cubic Sc2O3, N_O-v_O pair, charge +1 by r²SCAN (remark: such values missed their lab check, which had only other elements) → initial-state Sc 2p binding-energy shift from the perfect crystal (one atom 1.7 Å from the defect's centre) -0.58 eV, initial-state Sc 2p binding-energy shift from the perfect crystal (mean over 2 atoms 2.8 Å from the defect's centre) -0.19 eV, initial-state Sc 2p binding-energy shift from the perfect crystal (one atom 2.9 Å from the defect's centre) 0.29 eV, initial-state Sc 2p binding-energy shift from the perfect crystal (one atom 3.0 Å from the defect's centre) 0.28 eV, initial-state Sc 2p binding-energy shift from the perfect crystal (mean over 2 atoms 3.5 Å from the defect's centre) 0.08 eV